Y₃Mg₂ (P4/mmm), at 6 GPa
functional: r²SCAN
lattice constant a: 3.631 Å
lattice constant c: 19.49 Å
density: 4.077 g/cm³
mean distance to the nearest neighbour: 3.197 Å

Cu₄La₄O₄SSe₃ (P4mm), +0.8% uniaxial strain along [110]
functional: r²SCAN
hole mass (harmonic mean over directions): 0.727 m_e
energy relative to the unstrained cell: 0.457 meV/atom
uniaxial stress, positive in tension: 1.098 GPa